First-principles data

monoclinic ZrO2 in P21/c, Pd on Zr's site, charge +2, spin 1, about C1 symmetry
functional: r2SCAN on HSE06 geometries
remark: a lower, rearranged state exists
net spin on all the O atoms: 1.94 electrons
net spin on all the Pd atoms: 0.12 electrons
net spin on all the Zr atoms: -0.06 electrons